HfPtSe2Te2 (space group P2/m), at 1 GPa by r²SCAN+D3(BJ) => density of states within about 0.2 eV of the Fermi energy 0.173 states/eV per atom
TiMoCSn (space group No. 25), pressurized to 6 GPa by r²SCAN+rVV10 => density of states within about 0.2 eV of the Fermi energy 0.861 states/eV per atom
WVO4 (space group I-4m2), started as F222 by LAK => density of states within about 0.2 eV of the Fermi energy 0.385 states/eV per atom, degree of spin polarisation around E<sub>F</sub> 84.93 %, largest on-site spin moment 2.130 Bohr magnetons
NbC (niobium carbide) (space group No. 225), lattice fixed to that of ZrC by PBEsol+SOC => density of states within about 0.2 eV of the Fermi energy 0.447 states/eV per atom, mean magnitude of the group velocity on the Fermi surface 6.967 10⁵ m/s
Cu3Au-type Ni<sub>3</sub>Pt by r2SCAN => density of states within about 0.2 eV of the Fermi energy 1.232 states/eV per atom, mean magnitude of the group velocity on the Fermi surface 2.964 10⁵ m/s, degree of spin polarisation around E<sub>F</sub> -74.60 %, largest on-site spin moment 0.949 Bohr magnetons
TaMoS2Se2 (space group P3m1), at 1.5 GPa by vdW-DF-C09 => density of states within about 0.2 eV of the Fermi energy 0.442 states/eV per atom
rock salt TiN (space group No. 225) by PBE => density of states within about 0.2 eV of the Fermi energy 0.406 states/eV per atom, mean magnitude of the group velocity on the Fermi surface 7.274 10⁵ m/s
In2BP3 (space group P3m1) by rev-vdW-DF2 => density of states within about 0.2 eV of the Fermi energy 0.030 states/eV per atom
LuBi<sub>2</sub>FeO<sub>6</sub> (lutetium bismuth iron oxide) (space group No. 148), pressurized to 20 GPa by PBEsol => density of states within about 0.2 eV of the Fermi energy 0.421 states/eV per atom, degree of spin polarisation around E<sub>F</sub> -99.47 %, largest on-site spin moment 0.879 Bohr magnetons
Ti<sub>2</sub>PtS<sub>4</sub>Se<sub>2</sub> (space group No. 164) by r²SCAN+rVV10 => density of states within about 0.2 eV of the Fermi energy 0.105 states/eV per atom
Cu2TlS2 (space group I4/mmm) by r2SCAN => density of states within about 0.2 eV of the Fermi energy 0.567 states/eV per atom
PdCoSe<sub>2</sub> (palladium cobalt selenide) (space group No. 166), +2.4% (0001) biaxial strain by PBEsol => density of states within about 0.2 eV of the Fermi energy 0.950 states/eV per atom, mean magnitude of the group velocity on the Fermi surface 2.350 10⁵ m/s, strain-induced change in total energy 6.650 meV/atom, mean in-plane stress σ<sub>∥</sub> (positive = tensile) 2.473 GPa
intermetallic CeHf (space group No. 166) by PBEsol => density of states within about 0.2 eV of the Fermi energy 2.365 states/eV per atom, mean magnitude of the group velocity on the Fermi surface 2.729 10⁵ m/s
intermetallic MnFeCo<sub>3</sub>Pd<sub>3</sub> (space group No. 47), [100], [001] shear strain component = +3% by LDA => density of states within about 0.2 eV of the Fermi energy 1.273 states/eV per atom, degree of spin polarisation around E<sub>F</sub> -2.88 %, largest on-site spin moment 2.848 Bohr magnetons, strain-induced change in total energy 4.738 meV/atom, shear stress τ 4.228 GPa
CsCl-type PdIn, pressurized to 10 GPa by PBE => density of states within about 0.2 eV of the Fermi energy 0.334 states/eV per atom, mean magnitude of the group velocity on the Fermi surface 10.75 10⁵ m/s
Nb2AsP (space group Imm2) by optB88-vdW (remark: doubtful) => density of states within about 0.2 eV of the Fermi energy 0.206 states/eV per atom
intermetallic FeCo<sub>2</sub>Sn<sub>3</sub> (space group No. 65) by PBEsol => density of states within about 0.2 eV of the Fermi energy 1.046 states/eV per atom, degree of spin polarisation around E<sub>F</sub> -59.56 %, largest on-site spin moment 1.433 Bohr magnetons
Sc3FeC4 (space group Immm) by LDA => density of states within about 0.2 eV of the Fermi energy 0.391 states/eV per atom, degree of spin polarisation around E<sub>F</sub> -11.76 %, largest on-site spin moment 0.500 Bohr magnetons
Cu3Au-type NbIr<sub>3</sub> by PBEsol => density of states within about 0.2 eV of the Fermi energy 0.386 states/eV per atom, mean magnitude of the group velocity on the Fermi surface 6.099 10⁵ m/s, G<sub>VRH</sub> 223.8 GPa, VRH-averaged elastic modulus E 553.2 GPa, elastic constant C<sub>11</sub> 574.1 GPa, elastic constant C<sub>12</sub> 236.5 GPa
Pr<sub>2</sub>O<sub>3</sub> (praseodymium oxide) (space group No. 164), uniaxial [0001] strain of -0.5% by WC => density of states within about 0.2 eV of the Fermi energy 1.882 states/eV per atom, degree of spin polarisation around E<sub>F</sub> 100 %, largest on-site spin moment 1.907 Bohr magnetons
Pd<sub>3</sub>Ni<sub>3</sub>GeSi<sub>2</sub> (space group No. 174) by PBE => density of states within about 0.2 eV of the Fermi energy 0.248 states/eV per atom
intermetallic Li<sub>2</sub>Pd (space group No. 160) by PBE => density of states within about 0.2 eV of the Fermi energy 0.330 states/eV per atom, mean magnitude of the group velocity on the Fermi surface 7.779 10⁵ m/s
TaMoSTe<sub>3</sub> (space group No. 156) by rev-vdW-DF2 => density of states within about 0.2 eV of the Fermi energy 0.616 states/eV per atom
intermetallic FeNi<sub>3</sub>CuAl<sub>3</sub> (space group No. 99) by LDA => density of states within about 0.2 eV of the Fermi energy 0.485 states/eV per atom